Simulation summary

formula; case; theory; average Z*_Born(N) for directions perpendicular to c [e]; average Born effective charge of N along the c axis [e]
wurtzite-type AlN with zinc substituted on 16.7% and hafnium on 16.7% of the cation sites; (0001) growth plane, +1% biaxial strain, disorder represented by a single quasi-random Al32Zn8Hf8N48 supercell; r2SCAN+rVV10; -2.67; -2.88
wurtzite-type AlN with calcium substituted on 33.3% and vanadium on 16.7% of the cation sites; fully relaxed, single Al24Ca16V8N48 SQS; r2SCAN+rVV10; -2.68; -2.65